{"compound": "rhombohedral MnRu₃Si₄", "space_group": "R3, no. 146", "method": "r²SCAN", "largest atomic moment [μB]": 3.13, "magnetisation [T]": 0.41, "size of the spin polarisation at Fermi level [%]": 37, "lead of parallel spins over the best other order [meV per magnetic atom]": 30}
{"compound": "orthorhombic Co₂GaF₇", "space_group": "P2₁2₁2, no. 18", "method": "r2SCAN+U", "largest atomic moment [μB]": 2.63, "magnetisation [T]": 0.00, "lead of parallel spins over the best other order [meV per magnetic atom]": -12}
{"compound": "orthorhombic Cu₄VO₄", "space_group": "Cmcm, no. 63", "method": "r2SCAN+U", "largest atomic moment [μB]": 0.88, "magnetisation [T]": 0.00, "lead of parallel spins over the best other order [meV per magnetic atom]": -31}
{"compound": "Co3SnSi", "space_group": "R-3m", "method": "r²SCAN", "largest atomic moment [μB]": 1.40, "magnetisation [T]": 0.00, "size of the spin polarisation at Fermi level [%]": 0.00, "lead of parallel spins over the best other order [meV per magnetic atom]": -19}